With PBEsol at r2SCAN's lattice, we obtain for a defect pair of Mg at the Si position and a Si-on-N antisite defect (MgSi–SiN) in beta-Si3N4 (#176) (defect charge 0, Cs point symmetry) a bond length Si-N (the shortest at the defect) of 1.888 Å.
With r2SCAN+rVV10, we obtain for a Si atom (in C4H12NSi; bonded to N and 2 C, and to O of the surface) of the adsorbed product of the step O-H* + SiMe2(NMe2)2 → O-SiMe2(NMe2)* + HNMe2 on α-cristobalite SiO2(101) with 4.9 single silanols per nm² (coverage 0.61 per nm²) (remark: the product may have lower forms) a bond length Si-N of 1.76 Å, a bond length Si-C of 1.85 Å, a bond length Si-O (to the surface) of 1.64 Å and a height above the adsorbate-free surface's top heavy atom of 1.6 Å.